## SnGe3Si2N8 (space group Pm), neutral N vacancy (site 3 of 8), 42-atom cell, from the pure elements
PBEsol results
formation energy: 4.32 eV

## KBe₂BO₃F₂ (space group R32), v_K× center, 36-atom cell, from the pure elements
PBEsol results
formation energy: 6.44 eV

## Ti₄CN₃ (space group P4/mmm), v_C× center, 32-atom cell, from the pure elements
PBE results
formation energy: 0.88 eV

## B₁₂AsP (space group R3m), B_P× center, 56-atom cell, from the pure elements
MACE-MPA-0 (machine-learned potential) results
formation energy: 2.03 eV

## HfTiSi4 (space group Amm2), neutral Si vacancy (site 3 of 4), 30-atom cell, from the pure elements
PBE results
formation energy: 1.39 eV

## zinc-blende GaP (space group F-43m), neutral Ga-on-P antisite, 32-atom cell, Ga-rich
PBE+D3(BJ) results
remark: doubtful: it includes the strain energy of another functional's geometry
formation energy: 1.96 eV

## Zr₂TaC₂N (space group I4/mmm), Hᵢ× center, 30-atom cell, from the pure elements
MS2 results
remark: doubtful: it includes the strain energy of another functional's geometry
formation energy: 1.30 eV

## Bi₂O₂Se (space group I4/mmm), v_Bi× center, 25-atom cell, from the pure elements
MACE-MPA-0+D3(BJ) (machine-learned potential) results
formation energy: 4.35 eV

## Mg₂TiGeO₆ (space group R3), v_Mg× center (site 2 of 2), 40-atom cell, from the pure elements
MACE-MPA-0 (machine-learned potential) results
formation energy: 7.94 eV

## SnGeSi₂O₈ (space group Pm), v_O× center (site 7 of 8), 48-atom cell, from the pure elements
PBEsol results
formation energy: 3.34 eV

## ScAlO₃ (space group R3c), v_Al× center, 40-atom cell, from the pure elements
PBE results
formation energy: 11.64 eV

## CaIrO3 (space group Cmcm), neutral O vacancy (5-fold site), 30-atom cell, from the pure elements
PBEsol results
formation energy: 3.22 eV

## RhTe₂ (space group Pa3̄), v_Rh× center, 24-atom cell, Te-rich
r²SCAN results
formation energy: -0.37 eV

## ScInAlGaO₆ (space group R3), v_Ga× center, 40-atom cell, from the pure elements
MACE-MPA-0+D3(BJ) (machine-learned potential) results
formation energy: 8.72 eV

## wurtzite CdSe (space group P63mc), neutral H interstitial, 36-atom cell, Se-rich
MACE-MPA-0 (machine-learned potential) results
formation energy: 1.14 eV

## AlGaAs2 (space group Cm), neutral As vacancy (site 1 of 4), 36-atom cell, from the pure elements
optB88-vdW results
remark: doubtful: it includes the strain energy of another functional's geometry
formation energy: 2.96 eV

## TaWC₂ (space group Pmm2), v_Ta× center, 32-atom cell, from the pure elements
r2SCAN+rVV10 results
remark: doubtful: it includes the strain energy of another functional's geometry
formation energy: 5.24 eV

## LaYH6O6 (space group P-6), neutral H vacancy (site 2 of 2), 28-atom cell, from the pure elements
PBE results
remark: doubtful: it includes the strain energy of another functional's geometry
formation energy: 2.73 eV

## BeZnSe₂ (space group P3m1), Be_Zn× center, 36-atom cell, from the pure elements
PET-OMat-S (machine-learned potential) results
formation energy: -0.28 eV

## NbP (space group I4₁md), v_Nb× center, 36-atom cell, P-rich
r²SCAN results
remark: doubtful
formation energy: 2.48 eV

## Sn₃SiGe₄ (space group P3m1), v_Ge× center (site 2 of 4), 32-atom cell, from the pure elements
r2SCAN+rVV10 results
remark: doubtful: it includes the strain energy of another functional's geometry
formation energy: 2.07 eV

## CaMg₄O₅ (space group R3̄m), Ca_Mg× center (site 2 of 2), 40-atom cell, from the pure elements
SevenNet-0 (machine-learned potential) results
formation energy: -0.02 eV

## galena (PbS) (space group Fm3̄m), S_Pb× center, 32-atom cell, Pb-rich
r2SCAN+rVV10 results
remark: doubtful: it includes the strain energy of another functional's geometry
formation energy: 4.61 eV

## α-MgCl₂ (space group R3̄m), Mgᵢ× center, under +2% of biaxial strain in the (0001) plane, 36-atom cell, Cl-rich
LDA results
remark: doubtful: it includes the strain energy of another functional's geometry
formation energy: 8.96 eV

## YSe (space group I4/mmm), neutral Se vacancy, under -2% of biaxial strain in the (001) plane, 32-atom cell, Y-rich
PBEsol results
formation energy: -0.09 eV

## Mo (space group Im-3m), neutral Mo vacancy, 32-atom cell, from the pure elements
r²SCAN results
remark: doubtful
formation energy: 3.03 eV
measured: Mo (Im-3m): vacancy formation energy = 3.2 eV (monovacancy formation enthalpy, quenching)

## WMoCSi (space group P3m1), v_Si× center, 36-atom cell, from the pure elements
MACE-MPA-0 (machine-learned potential) results
remark: doubtful: it relaxed to a cell whose proportions differ from the given one's by over 8%
formation energy: 1.62 eV

## orthorhombic W₂C, Cᵢ× center, 24-atom cell, W-rich
PET-MAD-S 1.6 (machine-learned potential) results
formation energy: 1.47 eV

## L12 Pd3Fe (space group Pm-3m), neutral Fe-on-Pd antisite, 32-atom cell, Pd-rich
PET-OMat-S (machine-learned potential) results
formation energy: 0.58 eV

## NaCrSe2 (space group R-3m), neutral Cr vacancy, 28-atom cell, from the pure elements
r2SCAN+rVV10 results
remark: doubtful: it includes the strain energy of another functional's geometry
formation energy: 4.43 eV

## Mg2GeSiN4 (space group I-4), neutral Si vacancy, 40-atom cell, from the pure elements
PBEsol results
formation energy: 11.93 eV

## Sn₃GeO₈ (space group Cmmm), Hᵢ× center, 24-atom cell, from the pure elements
MACE-MPA-0 (machine-learned potential) results
formation energy: 0.03 eV